Calculated properties

ZnO (P63mc), inversion domain boundary of the type IDB* on (10-10), under 3% compressive strain along the plane's normal, counting the work against that constant stress, repeated every 30 Å
functional: TASK on r²SCAN geometries
remark: not checked against measurements; a shift away from the gap comes only from the repetition
calculated band-gap shrinkage: -0.011 eV
valence band edge shift with respect to the perfect crystal: 0.005 eV
CBM shift relative to the perfect crystal: 0.017 eV

a-InGaO (In:Ga = 2:1), In atom (bonded to 6 O; 3.63 Å from the defect) at an O vacancy holding one H (charge -1; as H on metal; the missing O was bonded to 3 In and 1 Ga; nearest metals In at 1.7 Å, Ga at 2.2 Å, In at 2.2 Å, Ga at 2.5 Å and Ga at 3.5 Å)
functional: LAK on r²SCAN geometries
remark: such values missed their lab check, which had only other elements; a learned potential made the glass; metals trap two of the electrons, and in HSE06 such forms are almost never as stable as charge +1; the sign means little, as η is near 1
C_Q (e²qQ/h) of ¹¹⁵In: -75 MHz

OH-terminated wz-CoO(0001), 5.7 bridge-bonded OH per nm², a model for cobalt's native oxide, reaction O-H* + Ru(tmm)(CO)3 → O-Ru(CO)3(tmm·H)* (Ru(tmm)(CO)3 = tricarbonyl(trimethylenemethane)ruthenium) at a full inhibitor layer of acetic acid (bound by AcOH + OH* → C2H3O2* + H2O; 5.7 per nm²), less one molecule per cell,, in-plane cell area 1.40 nm²
functional: HSE06-D3(BJ)//r²SCAN+rVV10
remark: not checked against measurements; other bonds change too
ΔE_rxn (separated reactants → adsorbed products): -0.82 eV

TiN(111) with a mixed O/OH termination (O:OH = 2:1) filling all sites of the next N layer, B atom (bonded to 3 F, and to O of the surface) of intact adsorbed BF3, adsorbed at an areal density of 1.08/nm²
functional: r²SCAN ΔSCF on r²SCAN+rVV10 geometries
remark: not checked against measurements; an idealized termination
ΔBE(B 1s) vs. B bonded to 3 F in gas-phase BF₃, after adding the work function Φ of the adsorbate-free surface: -5.26 eV
initial-state B 1s CLS vs B bonded to 3 F in BF₃(g), after adding Φ of the adsorbate-free surface: -1.99 eV
B 1s binding-energy shift due to final-state effects, relative to boron bonded to 3 fluorine atoms in gaseous BF₃, after adding the work function of the surface without adsorbates: -3.27 eV

(Be, Sb) co-doped anatase TiO₂ (1 Be_Ti + 2 Sb_Ti in 8 f.u.), lowest-energy configuration found, relaxed to zero stress, space group P1, parent anatase axes with a ≤ b, single domain at 0 K and constant strain
functional: PBEsol
remark: the same calculation in r2SCAN+rVV10 missed its lab check
secant permittivity along b between ±1 MV/cm: 45.1
induced polarization along b at 1 MV/cm (stiffer sense): 3.48 μC/cm²
W_st (1 MV/cm, E ∥ b, stiffer sense): 1.65 J/cm³
induced polarisation along the b axis at 1 MV/cm (softer polarity): 4.33 μC/cm²
energy storage density at 1 MV/cm along b, in the softer direction: 2.15 J/cm³

removal of CO from gaseous FeH₂(CO)₄ to leave FeH₂(CO)₃
functional: B2GP-PLYP-D3(BJ)//ωB97X-D3(BJ)
remark: not checked against measurements
bond strength (BDE, 0 K): 2.50 eV

amorphous In-Ga-Zn oxide (In:Ga:Zn = 2:2:1), O atom (bonded to 3 Ga at 1.84 to 1.89 Å), defect-free, quenched sample 6
functional: r²SCAN with semicore states
remark: such values missed their lab check; a learned potential made the glass
¹⁷O quadrupolar coupling constant C_Q: 4.69 MHz

a-InGaZnO (In:Ga:Zn = 1:3:2), H atom (neighbours Ga at 1.63 Å (which has 3 O), In at 2.25 Å (4 O); nearest O at 2.75 and 2.75 Å) at an O vacancy holding one H (charge 0; as H on metal; the missing O was bonded to 2 In and 1 Ga; nearest metals In at 1.7 Å, In at 2.0 Å, Ga at 2.2 Å, Zn at 3.4 Å and Zn at 3.5 Å)
functional: LAK on r²SCAN geometries
remark: a learned potential made the glass; this form is never the stable one in HSE06
s-channel spin population in the atom's projector augmented-wave sphere: 0.036 electrons

Cu2O(100) with 5.6 bridging OH per nm² (a model of copper's native oxide), inhibitor layer of 3-hexyne (bound by hexyne + H* → C6H11*), 1.43 nm² cell
functional: r²SCAN+rVV10
remark: this method missed its lab check on layers' densities and losses; this layer may not form
full-layer coverage, until sites run out or further molecules gain over 0.5 eV less than the first: 2.8 molecules per nm²

AlH(N(CH₃)₃) on Pt(111)
functional: rev-vdW-DF2
remark: a pose with a barely broken bond is lower; some starts fell apart, so it may be short-lived
net atoms-in-molecules (AIM) charge of the adsorbate: 1.50 e
Δφ on adsorption at 1.29 nm² per adsorbate: -1.54 eV
highest unscaled harmonic adsorbate frequency ω_max: 3047 1/cm

interfacial Ge dangling bond (Si₂Ge back-bonds) at SiO₂ on unstrained Si₀.₂₅Ge₀.₇₅(001), 1.4 Å from interface 1 on the Si₀.₂₅Ge₀.₇₅ side
functional: r2SCAN
remark: one site in one model; shallow levels aren't counted
stable charge state at the VBM of Si₀.₂₅Ge₀.₇₅: 0.00 e
stable charge state at the CBM of Si₀.₂₅Ge₀.₇₅: -1 e

cyclo[C(C(C)(CH₂))CCC(CH₃)(O)CHCH](ads) on Ru(101̄1)
functional: optB88-vdW//rev-vdW-DF2
remark: the same calculation in rev-vdW-DF2 missed its lab check
ΔE_f (vs. CH₄(g), H₂O(g), H₂(g)): 8.95 eV

unsupported (001) nanosheet comprising 3 cationic layers of orthorhombic Pca21-Hf₀.₅Zr₀.₅O₂, polarization along the c axis, alternating Hf/Zr layers, per 26 Å² surface cell: 2 adsorbed H₂O per side, 1 H⁺ moved from the positive to the negative side
functional: r²SCAN+rVV10
remark: not checked against measurements
average bond length of 2-fold coordinated O at the positive polar surface: 2.02 Å
mean QTAIM charge of O with 2 nearest-neighbour cations at the polarisation's positive face: -1.29 e
average M–(μ_2-OH) bond length at the P+ surface: 2.17 Å
mean q_Bader of OH bound to 2 cations (P+ surface): -0.68 e

the reaction CH3CH2C* → CH3CHC* + H* on Si-terminated tetragonal MoSi2(112)
functional: optB88-vdW//rev-vdW-DF2
remark: not checked against measurements; the surface itself rearranges
reaction energy with each species adsorbed separately: 0.13 eV

m-O₂Zr, C-vacancy pair (CO–VO), most stable configuration of each charge state
functional: HSE06
remark: not checked against measurements
acceptor ionization energy (-1/0): 4.40 eV
d(E_T − E_V)/dp, 0/-1 level: 2 meV/GPa
pressure coefficient of the energy separation from the (0/-1) level up to the CBM: -6 meV/GPa

Al(CH3CH(CH2)CH3)I2 adsorbed on Al-terminated θ-CuAl2(001)
functional: optB88-vdW//rev-vdW-DF2
remark: the same calculation in rev-vdW-DF2 missed its lab check
adsorption energy E_ads (negative = bound): -2.24 eV
E_form using solid Al and CH₄, HI and H₂ gases as references: -1.86 eV

H-passivated Al₀.₂₅Ga₀.₇₅N(0001), except at the reaction site, reaction Mg(C5H5)2(g) + NH2* → NH(MgC5H5)* + C5H6(g) (exchange with a surface group; the two bonds swap partners) at a surface Ga atom, 0.75 ML H coverage, H on an adjacent Ga, 1.04 nm² surface cell
functional: HSE06-D3(BJ)//r²SCAN+rVV10
remark: not checked against measurements; one random arrangement of the alloy; the surface rearranged as it relaxed
energy of reaction between isolated reactants and isolated products: 0.03 eV
E(adsorbed products) − E(separated reactants), before desorption: -0.58 eV
product desorption energy: 0.62 eV

NH* on Al/Rh-terminated RhAl(110)
functional: RPBE//rev-vdW-DF2
remark: the same calculation in rev-vdW-DF2 missed its lab check
formation energy relative to NH₃(g) and H₂(g): 0.25 eV

hexagonal Si₂Ta (P6₂22, hexagonal), Li dissolved, chemical potentials bounded by the elemental phases or spontaneous vacancy formation, competing compounds not considered
functional: optB86b-vdW on r²SCAN geometries
remark: the same calculation in r2SCAN missed its lab check; this route is in doubt
Ta-rich equilibrium activation enthalpy of diffusion via V_Si, with its most stable site as the zero of energy: 2.00 eV
equilibrium activation energy Q for diffusion via Si vacancies in the Si-rich limit, measured from its lowest-energy site: 2.82 eV

antipolar orthorhombic (Pbca) HfO2, clamped to the polar phase's (001) plane at 0% biaxial strain, in its own lowest orientation
functional: r2SCAN
remark: not checked against measurements
calculated energy band gap: 4.9 eV

the gas-phase reaction Mg(iBu)2 → Mg(iBu) + iBu
functional: r²SCAN-D4//PBE0-D3(BJ)
remark: not checked against measurements
bond strength as the dissociation enthalpy at T = 298 K: 218.9 kJ mol⁻¹

amorphous InGaZnO4 of low density (5.53 g/cm³), O atom (neighbours Ga at 1.82 Å (which has 3 O), Ga at 1.88 Å (3 O), Zn at 2.01 Å (4 O); 2.4 Å from the defect) at an O vacancy holding one H (charge 0; as H on metal; the missing O was bonded to 1 In and 2 Ga; nearest metals Ga at 1.6 Å, In at 2.1 Å, Ga at 2.4 Å, In at 3.5 Å and Zn at 3.5 Å)
functional: LAK on r²SCAN geometries
remark: a learned potential made the glass; this form is never the stable one in HSE06
s-channel spin population in the atom's projector augmented-wave sphere: 0.005 electrons
p contribution to the atom's net spin in its projector augmented-wave (PAW) sphere: 0.058 electrons

OSG (SiCOH) with a Si-CH₂-Si to Si-O-Si ratio of 1:3 (Si₃₂C₁₆O₄₈H₃₂ cell), one HF molecule, at rest in the deepest energy well of a single cell, centered 2.26 Å from the closest atom of the undisturbed matrix, with a closest contact of 1.65 Å between H and O
functional: r²SCAN+rVV10
remark: the glass is a bond-switching model
highest harmonic frequency from the guest-only partial Hessian: 3430 1/cm
2nd highest harmonic normal-mode frequency of the gas species with the glass network fixed: 810 1/cm
guest harm. vib. freq. (3rd highest, glass fixed): 700 1/cm
rigid-host harmonic frequency ω of guest mode 4 (in descending order of frequency): 190 1/cm
rigid-host harmonic frequency ω of guest mode 5 (in descending order of frequency): 90 1/cm
rigid-host harmonic frequency ω of guest mode 6 (in descending order of frequency): 30 1/cm

polar Pca2_1 ZrO₂(001) slab between the (111) faces of two aluminum electrodes shorted together, single-domain slab with 8 cation planes, fcc aluminum strained to fit it, atomically abrupt interfaces, polarization measured from the cubic fluorite structure
functional: PBEsol with a finer k-mesh on r²SCAN+rVV10 geometries
remark: the same calculation in HSE06 missed its lab check; the electrode is strained by up to 6.5%
E_C − E_F at the interface that the polarisation points away from: 1.16 eV
n-type Schottky barrier with polarisation pointing towards the interface: 1.22 eV
p-type SBH (polarization away from the interface): 2.65 eV
hole barrier height for polarization directed toward the interface: 2.59 eV

gaseous ZrH2F2⁺, doublet, rearranged, cation of: difluorodihydridozirconium
functional: ωB97X-D3(BJ)
Hirshfeld charge q(Zr): 1.23 e
Hirshfeld q_min(H): 0.09 e
highest net charge on an individual hydrogen atom from Hirshfeld population analysis: 0.10 e
net charge on each F atom from Hirshfeld population analysis: -0.21 e
Zr Hirshfeld spin population: 0.89
Hirshfeld spin population per H atom: 0.04

antipolar orthorhombic (Pbca) Hf₀.₅Zr₀.₅O₂ doped with 3.12 cat.% Mg, charge-compensated by oxygen vacancies on 1.56% of the O sites, on a (111) polar-phase template at -2% epitaxial strain, in its own energetically favored orientation, one Zr₁₆Hf₁₅MgO₆₃ quasirandom configuration
functional: LDA
remark: not checked against measurements
shortest cell edge in the pseudocubic setting: 4.942 Å
intermediate axis length of the pseudocubic unit cell: 4.995 Å
longest pseudocubic axis: 5.151 Å

Rh(111) with Mn in a quarter of its top layer
functional: RPBE
remark: the added element's arrangement is assumed
work function Φ: 4.7 eV

Ge in place of one Mo atom in the top plane of the Mo(111) surface
functional: rev-vdW-DF2
remark: this method missed its lab check on pure metals
E_sub (Ge replacing Mo, solid Ge and Mo as references): -1.78 eV
ΔE_seg (this site minus the equivalent site at 5.2 Å depth): -2.19 eV

freestanding (100)-oriented brookite (Pbca) TiO₂ film 6 cation layers thick, orientation given for a 9.2 × 5.4 × 5.1 Å bulk cell, each surface carrying 1 adsorbed NH₃ per 28 Å²
functional: HSE06 on r²SCAN+rVV10 geometries
remark: not checked against measurements; sensitive to the arrangement of H; the k-mesh can miss a band edge
average bulk-based EA of the two surfaces: 3.00 eV

removal of NH₂ from gaseous SiF₂(NH₂) to leave SiF₂
functional: ωB97M-V//ωB97X-D3(BJ)
remark: not checked against measurements
bond strength (BDE, 0 K): 2.38 eV

F_O in amorphous In-Ga-Zn-O (In:Ga:Zn = 2:3:1), former O site (originally 2 × Ga at 1.88/2.02 Å, 1 × Zn at 2.12 Å, 1 × In at 2.22 Å)
functional: HSE06 (relaxed in HSE06)
remark: a learned potential made the glass; not checked against measurements; one site in one model
energy change on filling the oxygen vacancy from ½F₂ (charge 0 before and +1 after, Fermi level at the conduction band edge, negative if favourable): -4.52 eV
energy change on filling the oxygen vacancy from ½F₂ (charge +2 before and +1 after, Fermi level at the conduction band edge, negative if favourable): -4.21 eV

an extra Cl atom in amorphous Ti42Si8N50, mean over cells, at the most stable site
functional: r2SCAN
remark: a most stable site has a host atom moved to another place, and a lower one may have been missed; a learned potential made the glass
distance from Cl to the nearest host atom: 2.35 Å
coordination number of Cl: 4.7